* gaseous OBr2, name: oxygen dibromide: CCSD(T)//ωB97X-D3(BJ) IP_ad 10.19 eV
* single Ir adatom at an Ru-substituted A-type step of Ir(111), with every second edge atom replaced by Ru: transition-state theory on PBEsol (remark: the same calculation in r2SCAN+rVV10 missed its lab check on barriers; the added element's arrangement is assumed) hopping rate per path for step descent at 25 °C 1400 s⁻¹, hopping rate per path for step descent at 100 °C 96000 s⁻¹, hopping rate per path for step descent at 250 °C 1.2e+07 s⁻¹, hopping rate per path for step descent at 400 °C 1.8e+08 s⁻¹
* Sn_N in free-standing monolayer h-BN: DFT-HSE06 (remark: such sites, shapes and spins missed their lab check) spin magnetic moment per supercell, charge state -1 0.0 μ_B, nearest-neighbour Sn–B distance in charge state -1 2.25 Å, Bader charge on Sn (q = -1) 0.13 e
* pristine W(110), reaction BuNH2 → C4H10N* + H* (by C-H scission; BuNH2 = butylamine), 1.13 nm² cell: r2SCAN+rVV10 (remark: not checked against measurements) ΔEr for forming the adsorbed products from the non-interacting reactants, with the surface annealed -2.43 eV
* Ta(NtBu)(NEt2)3 adsorbed on bare Ru(0001), coverage 0.63 per nm², intact: r2SCAN+rVV10 shortest Ta-Ru bond length between adsorbate and surface 2.49 Å, shortest N-Ru bond length between adsorbate and surface 2.11 Å, shortest H-Ru bond length between adsorbate and surface 1.99 Å, largest change in Ta–N bond distance upon adsorption 0.331 Å, largest change in C–N bond distance upon adsorption 0.044 Å, largest change in C–H bond distance upon adsorption 0.030 Å
* gas-phase dissociative electron attachment e⁻ + ReO(NMe2) → ReO⁻ + NMe2: ωB97M-V//ωB97X-D3(BJ) (remark: not checked against measurements) minimum energy thermochemically required for the reaction at 0 K 2.27 eV
* β-Si3N4, Mg on the Si site paired with C on the Si site, charge -2, atom: C with 3 N at 1.32 to 1.43 Å, part of the defect: r2SCAN ΔSCF (remark: such values missed their lab check; less sure, as charge may have moved towards the hole) C 1s binding energy minus that of carbon substituting for silicon in charge state 0 -1.83 eV, C 1s XPS shift due to final-state effects (referenced to carbon substituting for silicon in the 0 charge state) 0.04 eV
* 4H-SiC (P63mc), La on C's site, on the 2b site with 4 Si neighbours at a mean 1.88 Å: DD-RSH-CAM (remark: less sure for a partly filled d or f shell; this method missed its lab check) (+3/+2) CTL above the VBM 1.10 eV, (+3/+2) CTL below the CBM 2.24 eV, (0/-1) CTL above the VBM 2.36 eV, (0/-1) CTL below the CBM 0.97 eV
* amorphous In-Ga-Zn oxide (In:Ga:Zn = 3:1:2), O atom (bonded to 2 In and 2 Zn at 1.99 to 2.15 Å), defect-free, quenched sample 1: DFT-r2SCAN (remark: such values missed their lab check; a learned potential made the glass) ¹⁷O quadrupolar coupling constant C_Q 1.71 MHz, quadrupole asymmetry parameter η 0.67
* polar orthorhombic (Pca21) HfO2 with Zr on 25% of the cation sites, with the dopants filling adjacent cation planes in turn, normal to the polar phase's a axis, stress-free, Hf24Zr8O64 cell, uniform polarization reversal through the tetragonal structure: r2SCAN+rVV10 average displacement of the anions with respect to the cations 0.574 Å, effective charge of an anion over its travel -1.95 e
* formation of cyclo[CH2CH2CH2CH2CH2CH]* and H* from cyclo[CH2CH2CH2CH2CH2CH2]* on the Mo(111) facet: RPBE//rev-vdW-DF2 (remark: the reactant is unbound in this method, so this means little) forward barrier Ea,fwd, referenced to the adsorbed reactant 0.78 eV
* chain-C6 adsorbed on Si-terminated PtSi(011) (axes b < a < c), chain-C6: a chain of bare carbon atoms: RPBE//rev-vdW-DF2 (remark: the same calculation in rev-vdW-DF2 missed its lab check) energy of formation from CH4(g) and H2(g) 12.95 eV
* transition state for conversion of Ga(C2H5)3 and HCOOH into Ga(C2H5)2(HCOO) and C2H6 by homogeneous vapor-phase protonolysis, singlet path: ωB97X-D3(BJ) bond-breaking Ga···C distance 2.16 Å, order of the breaking gallium-carbon bond from Mayer analysis 0.60, bond-breaking H···O distance 1.19 Å, order of the breaking hydrogen-oxygen bond from Mayer analysis 0.51, distance between the Ga and O atoms of the bond being made 2.03 Å, Mayer bond order of the forming Ga-O bond 0.48
* wurtzite GaN, N on the Ga site, net spin 0 μB at charge 0 and 1 μB at charge -1, in a metastable form at charge 0: DD-r2SCAN (remark: such values missed their lab check) vertical photoluminescence energy for electron capture at charge 0 0.66 eV, optical ionization energy (vertical) for electron detrapping from charge -1 2.31 eV, vertical emission energy for radiative capture of a hole by the defect in charge state -1 1.38 eV, vertical valence-band-to-defect transition energy, initial charge 0 3.03 eV
* near-interface Ge dangling bond with three Ge back-bonds at HfO2/Ge(001), 0.7 Å into the Ge from interface 2, the lower (001) face of Ge against HfO2, total charge +1, reaction: Ge-H + H in a bond of the channel → bare Ge + H2: HISS + transition-state theory with a kT/h prefactor (remark: one path at one site in one model; an end point may not be fully relaxed; may include a change elsewhere in the stack; more than one step, with one saddle converged; the reactants have a lower arrangement; not checked against measurements) base-10 logarithm of the zero-point-corrected forward rate in s⁻¹ at 125 °C 2.2, base-10 logarithm of the zero-point-corrected forward rate in s⁻¹ at 400 °C 6.8
* layer-ordered yttrium-substituted ZrO2 in the polar oIII phase (Pca2_1, 12.5 cat.% dopant filling consecutive cation planes in turn normal to a, compensated by V_O on 3.12% of the O sublattice), stress-free, Zr28Y4O62 cell: DFT-HSE06 (remark: not checked against measurements; the polar phase is strongly distorted) calculated bandgap energy (counting any defect levels) 5.4 eV